Simulation summary

With r2SCAN+U, we obtain for Rb<sub>3</sub>Mn<sub>2</sub>As<sub>2</sub>F<sub>13</sub> (C2/m) a largest atomic magnetic moment of 4.21 μ_B, a magnetization of 0.00 T and a ferromagnetic stabilization energy relative to the lowest competing magnetic order of -20 meV per magnetic atom.
Calculations on CuZn<sub>2</sub>AlPo<sub>4</sub> (I-42m) with r2SCAN+rVV10 yield a crystallographic density D<sub>x</sub> of 7.17 g/cm³, a formation energy with respect to competing phases of 48 meV per atom and an energy of cohesion of 2.82 eV atom⁻¹.
Calculations on RuO(PO4) (P4/n) with r²SCAN yield a magnetic moment per atom of 0.0 Bohr magnetons per atom.
Calculations on Cu<sub>3</sub>(TeO<sub>3</sub>)<sub>2</sub>F<sub>2</sub> (C2/m) with r2SCAN+D4 yield a crystallographic density D<sub>x</sub> of 5.45 g/cm³ and a formation energy with respect to competing phases of 75 meV per atom.
With r2SCAN+D4 with independent particles and HSE06's gap, at 589 nm, we obtain for ScTeI (Pmmn) (gap: HSE06, wavelength: 589, thickness: 500) a real part of the complex refractive index at 589 nm of 3.25 and a refractive-index anisotropy at 589 nm of 0.685.
Calculations on AuCdSn<sub>3</sub> (R-3m) with GGA-PBEsol yield a crystallographic density D<sub>x</sub> of 7.70 g/cm³ and a density of states at the Fermi level of 0.28 per eV per atom.
With r²SCAN, we obtain for Mn<sub>4</sub>CoB<sub>2</sub>P (I4/mcm) a magnetic moment per atom of 1.5 Bohr magnetons per atom.
Calculations on Cs2MnI4 (I-42m) with r2SCAN+U+rVV10 yield a ΔE<sub>f</sub> of -1.4 eV atom⁻¹.
With r2SCAN+U fit to orders, we obtain for NiMn(CO<sub>3</sub>)<sub>2</sub> (R-3) (transition: Curie) a Weiss constant from a fit to ordered spin states of -30 K, a spin-wave bandwidth from exchange constants fitted to magnetic orderings of 13 meV and a magnon stiffness by total-energy mapping analysis of 36 meV Å².
With r2SCAN+rVV10, we obtain for Pb2GaSbO6 (R3) a crystallographic density D<sub>x</sub> of 9.41 g/cm³, a formation energy with respect to competing phases of 64 meV per atom and an energy of cohesion of 4.53 eV atom⁻¹.
Calculations on CsCuF<sub>6</sub> (Pnnm) with r²SCAN yield an average volume per atom of 17 Å^3/atom.
With GGA-PBE, we obtain for VCl<sub>3</sub> (R-3) a computed VBM–CBM gap of 0.0 eV.